## a single Ru adatom at an A step (with a square microfacet), with Zn in every third site of its edge, of Ru(0001)
RPBE results
remark: the same calculation in r2SCAN+rVV10 missed its lab check on metal adatoms; the adatom is metastable, as it's lower once it enters or rearranges the surface; the added element's arrangement is assumed
adsorption energy at the base of the step, with respect to an isolated atom (negative means binding): -5.713 eV